According to DFT-PBEsol, the (0001) face of Ga3Pt2 (#164) (10.4 Å slab) has an average distance from each atom to its closest neighbor of 2.562 Å, a vertical distance between the film's topmost and bottommost nuclei of 8.795 Å and a separation of the closest pair of atoms of 2.519 Å. According to DFT-PBEsol, the (11-20) face of AlIn2PSb2 (#156) (4.4 Å slab) has an average distance from each atom to its closest neighbor of 2.559 Å, a vertical distance between the film's topmost and bottommost nuclei of 3.199 Å and a separation of the closest pair of atoms of 2.306 Å. According to DFT-PBEsol, a slab cut parallel to the (001) plane of LiBr (about 14 Å thick, with silver in place of the outermost lithium) has an average distance from each atom to its closest neighbor of 2.704 Å, a distance between the outermost atomic planes of 11.46 Å and a first-neighbor distance from a substitutional site to the film's host atoms of 2.717 Å. At the DFT-PBEsol level, the (100) face of InScN2 (#12) (14.5 Å slab) shows an average distance from each atom to its closest neighbor of 2.200 Å, a vertical distance between the film's topmost and bottommost nuclei of 12.87 Å and a separation of the closest pair of atoms of 2.072 Å. At the DFT (LDA) level, the (10-10) face of AlInS3 (#194) (6.8 Å slab) shows an average distance from each atom to its closest neighbor of 2.361 Å, a vertical distance between the film's topmost and bottommost nuclei of 5.539 Å and a separation of the closest pair of atoms of 2.223 Å. At the r2SCAN+D3(BJ) level, a 2D slab of YCl (#166) (3 monolayers) shows an average distance from each atom to its closest neighbor of 2.764 Å, a distance between the outermost atomic planes of 24.99 Å and an average interlayer spacing of 9.333 Å. According to DFT-PBEsol, the (001) face of cubic TiC (4.3 Å slab) has an average distance from each atom to its closest neighbor of 2.093 Å, a vertical distance between the film's topmost and bottommost nuclei of 2.164 Å and a separation of the closest pair of atoms of 2.093 Å. At the DFT-PBEsol level, the (10-10) face of AuPd (#166) (4.1 Å slab) shows an average distance from each atom to its closest neighbor of 2.701 Å, a vertical distance between the film's topmost and bottommost nuclei of 2.673 Å and a separation of the closest pair of atoms of 2.667 Å. At the PBE+D3(BJ) level, a 2D slab of WTaS4 (#8) (2 monolayers) shows an average distance from each atom to its closest neighbor of 2.429 Å, a distance between the outermost atomic planes of 9.151 Å and an average interlayer spacing of 5.967 Å. According to DFT-PBEsol, the (100) face of Ga3N2As (#44) (5.1 Å slab) has an average distance from each atom to its closest neighbor of 1.989 Å, a vertical distance between the film's topmost and bottommost nuclei of 4.481 Å and a separation of the closest pair of atoms of 1.869 Å. At the DFT-PBE level, the (100) face of ZrHfN (#31) (4.9 Å slab) shows an average distance from each atom to its closest neighbor of 2.121 Å, a vertical distance between the film's topmost and bottommost nuclei of 3.149 Å and a separation of the closest pair of atoms of 2.060 Å. At the DFT-PBEsol level, the (010) face of Zn2Mg3O5 (#71) (4.2 Å slab) shows an average distance from each atom to its closest neighbor of 2.106 Å, a vertical distance between the film's topmost and bottommost nuclei of 2.245 Å and a separation of the closest pair of atoms of 2.095 Å. According to DFT-PBEsol, the (0001) surface of C40 NbSi2 (P6222) (4.4 Å film) has an average distance from each atom to its closest neighbor of 2.564 Å, a vertical distance between the film's topmost and bottommost nuclei of 2.301 Å and a separation of the closest pair of atoms of 2.564 Å. At the DFT-PBEsol level, the (010) surface of NiSb2 (Pnnm) (9.4 Å film) shows an average distance from each atom to its closest neighbor of 2.479 Å, a vertical distance between the film's topmost and bottommost nuclei of 8.010 Å and a separation of the closest pair of atoms of 2.437 Å. At the DFT-PBE level, the (010) surface of GaAlSb2 (Cm) (8.4 Å film) shows an average distance from each atom to its closest neighbor of 2.739 Å, a vertical distance between the film's topmost and bottommost nuclei of 6.635 Å and a separation of the closest pair of atoms of 2.632 Å. According to DFT-PBEsol, a slab cut parallel to the (100) plane of NbAsP (approximately 8 Å thick, indexed in the ordered unit cell, with Sb on the outermost As sites) has an average distance from each atom to its closest neighbor of 2.474 Å, a distance between the outermost atomic planes of 6.400 Å and a first-neighbor distance from a substitutional site to the film's host atoms of 2.905 Å. At the DFT-PBE level, the (11-20) face of Cd2SeTe (#156) (4.5 Å slab) shows an average distance from each atom to its closest neighbor of 2.655 Å, a vertical distance between the film's topmost and bottommost nuclei of 3.004 Å and a separation of the closest pair of atoms of 2.606 Å. At the DFT-PBEsol level, the (001) face of Sn2AgLi2 (#141) (5.0 Å slab) shows an average distance from each atom to its closest neighbor of 2.702 Å, a vertical distance between the film's topmost and bottommost nuclei of 3.313 Å and a separation of the closest pair of atoms of 2.626 Å. At the DFT-PBEsol level, a slab cut parallel to the (110) plane of LiI (about 10 Å thick, with silver in place of the outermost lithium) shows an average distance from each atom to its closest neighbor of 2.875 Å, a distance between the outermost atomic planes of 8.608 Å and a first-neighbor distance from a substitutional site to the film's host atoms of 2.828 Å. At the DFT (LDA) level, the (100) face of SnHfO4 (#65) (10.1 Å slab) shows an average distance from each atom to its closest neighbor of 2.005 Å, a vertical distance between the film's topmost and bottommost nuclei of 9.244 Å and a separation of the closest pair of atoms of 1.946 Å. At the DFT-PBE level, the (100) face of GaIn2P2As (#44) (6.2 Å slab) shows an average distance from each atom to its closest neighbor of 2.461 Å, a vertical distance between the film's topmost and bottommost nuclei of 4.611 Å and a separation of the closest pair of atoms of 2.339 Å. According to DFT-PBE, the (0001) surface of In2S3 (R-3c) (8.9 Å film) has an average distance from each atom to its closest neighbor of 2.601 Å, a vertical distance between the film's topmost and bottommost nuclei of 6.083 Å and a separation of the closest pair of atoms of 2.536 Å. At the DFT-PBE level, a (100) film of SiO2 (about 8 Å thick, with S for the outermost O) shows an average distance from each atom to its closest neighbor of 1.740 Å, a distance between the outermost atomic planes of 5.394 Å and a first-neighbor distance from a substitutional site to the film's host atoms of 2.076 Å. At the DFT-r2SCAN level, the (11-20) face of Zn2BeS2Se (#156) (5.6 Å slab) shows an average distance from each atom to its closest neighbor of 2.197 Å, a vertical distance between the film's topmost and bottommost nuclei of 4.336 Å and a separation of the closest pair of atoms of 2.054 Å.